First-principles data

bulk ScF3 [Pm-3m], etch reaction ScF3(s) + 2 CH3COOH(g) → ScF(CH3COO)2(g) + 2 HF(g) | r²SCAN+rVV10 | overall reaction energy per atom removed 3.13 eV
MgF₂ (110), reaction Mg* + 2 F* + 2 NH3(g) → Mg vacancy + Mg(NH2)2(g) + 2 HF(g) at a top Mg atom (originally bonded to 5 F), cell area 1.58 nm² | RPBE//r²SCAN+rVV10 (remark: r2SCAN+rVV10 missed its lab check on which materials etch) | overall reaction energy per atom removed 7.00 eV
fluorinated rutile SnO2(110), with 9.3 F per nm², reaction Sn* + 4 F* + 2 pyridine(g) → Sn vacancy + SnF4(py)2(g) (py = pyridine) at a top Sn atom (originally bonded to 5 O and 1 F), 1.29 nm² cell | HSE06-D3(BJ)//r²SCAN+rVV10 (remark: not checked against measurements; sensitive to the slab's thickness) | overall reaction energy per atom removed 3.21 eV
alpha-AlF₃(112̄0), reaction Al* + 3 F* + HI(g) → Al vacancy + AlF2I(g) + HF(g) at a top Al atom (originally bonded to 5 F), cell area 1.39 nm² | ωB97M-V//r²SCAN+rVV10 (remark: r2SCAN+rVV10 missed its lab check on which materials etch) | overall reaction energy per atom removed 4.38 eV
CuCl₂(s) [C2/m], etch reaction CuCl2(s) + iPrOH(g) → CuCl(OiPr)(g) + HCl(g) | rev-vdW-DF2//r²SCAN+rVV10 (remark: only r2SCAN+rVV10 has a lab check's verdict) | overall reaction energy per atom removed 2.01 eV
bare CaO(100), reaction Ca* + 2 HCl(g) + 2 pyridine(g) → Ca vacancy holding 2 H + CaCl2(py)2(g) (py = pyridine) at a top Ca atom (originally bonded to 5 O), 1.37 nm² cell | rev-vdW-DF2//r²SCAN+rVV10 (remark: not checked against measurements) | overall reaction energy per atom removed -2.05 eV
clean bixbyite Sc₂O₃(111), reaction Sc* + 3 CF3COOH(g) → Sc vacancy holding 3 H + Sc(CF3COO)3(g) at a top Sc atom (originally bonded to 5 O), cell area 1.67 nm² | RPBE//r²SCAN+rVV10 (remark: r2SCAN+rVV10 missed its lab check on which materials etch) | overall reaction energy per atom removed -0.52 eV
SnF₄ (001), reaction Sn* + 4 F* + 2 NMe3(g) → Sn vacancy + SnF4(NMe3)2(g) at a top Sn atom (originally bonded to 6 F), cell area 1.65 nm² | RPBE//r²SCAN+rVV10 (remark: not checked against measurements) | overall reaction energy per atom removed -0.03 eV